{"compound": "L21 Co2TiAl", "method": "r²SCAN", "bare Drude plasma energy [eV]": 3.90, "first (lowest) plasmon energy [eV]": 16.67, "solar-weighted absorptance of an optically thick sample [%]": 50, "luminous transmittance T_lum for a 10 nm thin film [%]": 20, "average interband ε₂ between 800 and 2500 nm": 10}